Calculated properties

Task: estimate the r2SCAN+rVV10 result for Ba$_{8}$As$_{2}$S$_{5}$ in I4/mmm.
Answer: formation energy -1.97 eV per atom

Task: estimate the DFT-r2SCAN result for ReCo2Ni2 in C2/m.
Answer: cell volume per atom 11.3 Å³ per atom

Task: estimate the DFT-r2SCAN result for Zr10Pb3B16 in P-6m2.
Answer: magnetization M 0.00 μ_B/atom

Q: What does DFT-r2SCAN give for Zn$_{8}$Co$_{5}$ in I$\bar{4}$3m?
A: The mass per unit volume is 8.37 g/cc, the decomposition energy ΔE$_{d}$ (compound minus competing phases) is 72 meV per atom, the E$_{coh}$ is 2.72 eV per atom and the N(E$_{F}$) is 0.36 per eV per atom.

Task: estimate the DFT-r2SCAN result for BiIn$_{7}$Au$_{4}$ in P$\bar{4}$3m.
Answer: mass per unit volume 10.19 g/cc, decomposition energy ΔE$_{d}$ (compound minus competing phases) 21 meV per atom, E$_{coh}$ 2.99 eV per atom and N(E$_{F}$) 0.29 per eV per atom

Task: estimate the DFT-r2SCAN result for ErTmAu2 in Amm2.
Answer: formation energy -1.00 eV per atom

Task: estimate the DFT-r2SCAN result for Pt$_{8}$Ce in P$\bar{3}$1m.
Answer: cell volume per atom 16.4 Å³ per atom

Task: estimate the r2SCAN+U result for MgNi$_{2}$B$_{2}$O$_{6}$ in Pnnm.
Answer: K$_{0}$ 160 GPa